Computed values

transition-state theory on HSE06-D3(BJ)//r2SCAN+rVV10 (no better than guessing on published processes) predicts that the initial uptake of tricarbonyl(trimethylenemethane)ruthenium after the inhibitor aniline (100 Pa; a full layer wherever it stays) on Cu2O(100) with 5.6 bridging OH per nm² (a model of copper's native oxide) versus amorphous SiO2 with 4.1 OH per nm² (precursor at 10 Pa) (remark: r2SCAN+rVV10 missed its lab check on sticking probabilities; first steps on ideal surfaces, not a film's selectivity; one patch of a glass that a learned potential made; the reference surface relaxed to a lower form; the slab has a lower form; this approach missed its lab check on selectivity; uptake on oxidised Cu may be too low) has an orders of magnitude in uptake-rate ratio, oxidized Cu over SiO2, at 150 °C of -45.6.